DFT results

LAK ΔSCF on r2SCAN geometries run on amorphous InGaZnO4 of low density (5.24 g/cm³), O atom (neighbours Ga at 1.90 Å (which has 4 O), Ga at 1.93 Å (5 O), In at 2.06 Å (4 O); 2.32 Å from the defect) at an O vacancy (charge +2; the missing O was bonded to 1 In, 1 Ga and 1 Zn; nearest metals Ga at 2.1 Å, In at 2.4 Å, Zn at 2.4 Å, Zn at 2.8 Å and In at 3.2 Å) (remark: not checked against measurements; a learned potential made the glass; without the cell's charged background, about 0.2 eV higher per unit of positive charge) finished: O 1s XPS binding energy shift vs. the mean over O atoms in the defect-free film = 0.44 eV
HSE06 on r2SCAN geometries run on non-crystalline Ga2O3, O atom (bonded to 3 Ga; 3.65 Å from the defect) at interstitial H (charge -1; as H on metal; nearest metals Ga at 1.5 Å, Ga at 1.9 Å, Ga at 2.9 Å, Ga at 3.2 Å and Ga at 3.3 Å) (remark: such values missed their lab check; a learned potential made the glass; usually not the lowest form at this charge) finished: ¹⁷O quadrupole coupling C_Q (eQV_zz/h) = 4.18 MHz
rev-vdW-DF2 run on bare α-Al2O3(0001), ordered monolayer of the phosphonic acid C10H6F17O3P (R-PO(OH)2 → RPO3H* + H*, R = 1H,1H,2H,2H-perfluorodecyl, H* on a surface anion), 3.41 molecules per nm², 2 per cell (remark: not checked against measurements; protons moved, so the layer isn't quite the equation's product; includes a rearrangement of the surface) finished: grafting energy per molecule from the vapour onto the ungrafted surface (favourable when negative) = -4.11 eV, areal reaction energy ΔE/A (uncoated surface and gas as reference, ΔE < 0 favorable) = -14.0 eV/nm²
PBEsol run on the fcc Ir(111) / 3.5 S atoms per nm² / fcc Ir(111) junction, listed from the bottom up, close-packed rows parallel, the two leads twinned (remark: the same calculation in r2SCAN missed its lab check; an idealized interface; the parted faces rebuild) finished: work of separation along the weakest cleavage plane = 3.77 J m⁻²
PBE0-D3(BJ) run on the gas-phase reaction Zr(NHtBu)(OMe)3 → Zr(OMe)3 + NHtBu finished: reactant Zr-N distance to the leaving group = 2.050 angstrom, summed Wiberg-Mayer bond order to the departing ligand = 0.96, relaxed force constant (1/compliance constant) of the scissile bond = 281 N/m, net charge on the dissociating ligand in the undissociated reactant from Bader analysis = -0.60 e, ΔE_elec for dissociation into unrelaxed fragments = 411 kJ/mol
B2GP-PLYP-D3(BJ)//ωB97X-D3(BJ) run on gas-phase dissociation GaMe2Br → GaMe2 + Br (remark: not checked against measurements) finished: BDE(0 K) = 4.13 eV
RPBE//r2SCAN+rVV10 run on clean Si(001)-(2×1), reaction Si2H6(g) → Si2H5* + H* (dissociative adsorption) at neighbouring atoms of two dimers in one row (bare Si and bare Si), periodic surface cell, 2.36 nm² (remark: r2SCAN+rVV10 missed its lab check on barriers) finished: ΔE‡ (from the adsorbed state) = 0.11 eV, ΔE‡ measured from the infinitely separated reactants = 0.25 eV, activation energy for the back reaction = 1.64 eV, maximum uphill energy along the reaction pathway, from any state to any later one = 0.25 eV
ωB97M-V//r2SCAN+rVV10 run on F(ads) on amorphous SiO2, OH coverage 4.1 groups/nm², coverage of 0.69 nm⁻² (remark: the same calculation in r2SCAN+rVV10 missed its lab check; one small patch, and a learned potential made the glass; the surface is metastable, as it has a lower form; a bond of the surface opens) finished: binding energy to the surface (negative if bound) = -1.84 eV, adsorption energy relative to ½ F2 = -1.02 eV
B2GP-PLYP-D3(BJ)//ωB97X-D3(BJ) run on electron-attachment-induced cleavage of vapor-phase WCl2Br3 into neutral WCl2Br2 and the atomic bromine anion (remark: not checked against measurements) finished: reaction threshold energy from thermochemistry at 0 K = -0.94 eV
transition-state theory on ωB97M-V//PBE0-D3(BJ) run on gas-phase reaction BMe2(OEt) → BHMe2 + MeCHO (remark: not checked against measurements) finished: log10 of the high-pressure-limit unimolecular rate constant k∞ in s⁻¹ at 200 °C = -11.2, log10 of the high-pressure-limit unimolecular rate constant k∞ in s⁻¹ at 300 °C = -6.9, log10 of the high-pressure-limit unimolecular rate constant k∞ in s⁻¹ at 400 °C = -3.8
CCSD(T)//ωB97X-D3(BJ) run on gas-phase formation of Zr(HCOO)F3 and HF from ZrF4 and HCOOH by protonolysis (remark: the same calculation in ωB97M-V missed its lab check on transition metals' reaction enthalpies) finished: ΔH_rxn at 298 K = 5.1 kJ/mol
LAK on r2SCAN geometries run on heavily Ga-doped ZnO (P6₃mc) at a doping level of 8.8×10²⁰ cm⁻³ (2.08% of Zn replaced), periodic charge-neutral doping, pristine r2SCAN lattice constants, SOC not included (remark: the same calculation in HSE06 missed its lab check) finished: calculated doping-induced change in the separation of the host-like conduction and valence band edges = -0.036 eV
r2SCAN+rVV10 run on perovskite SrTiO3 with 1 Ti replaced by Hf in a supercell of 4 formula units, P1 phase in a (110) film epitaxially constrained to the SrRuO3 lattice, referred to pseudocubic axes a ≤ b (remark: not checked against measurements; for one orientation of the dopants) finished: a-axis length = 3.938 angstrom, lattice parameter b = 3.941 angstrom, lattice constant c = 3.910 angstrom, cell volume divided by the number of formula units = 60.66 Å3, mean interoctahedral B–X–B bond angle = 166.7 degrees, largest cell-angle deviation Δθ_max from 90° = 0.9 degrees
PBE0-D3(BJ) on r2SCAN+rVV10 geometries run on glassy HfSiO4, reaction Si-O + H2O → Si-OH + H-O of one molecule with one Si-O bond, at a typical Si–O–Si linkage of 140°, breaking bond 1.62 Å, target Si bonded to 4 O, leaving O to 2 Si (remark: a learned potential made the glass) finished: calculated HOMO–LUMO gap at Γ of the initial molecule-free cell = 6.72 eV, calculated E_g (supercell, Γ, pre-reaction complex) = 6.83 eV, calculated supercell band gap at Γ in the product state = 6.75 eV
r2SCAN ΔSCF on r2SCAN+rVV10 geometries run on bare Mo(110), C atom (in C8H24N4Ta; bonded to 3 H and N; one of 8 alike) of reacted Ta(NMe2)5 (split into C8H24N4Ta (on Mo) and C2H6N (on Mo)), coverage 0.89 per nm² (remark: its lab check passed, but had no case like this; other products may be lower; the hole is probably overscreened in this small cell; a charge-transfer final state, so the main line may lie higher) finished: C 1s binding energy (referenced to the Fermi level, calibrated to one measured line) = 286.09 eV
HSE06 run on cubic boron arsenide (F-43m, no. 216), Ru_B center finished: maximum stable charge state, q_max = 1 e, lower end of the stable charge-state range = -1 e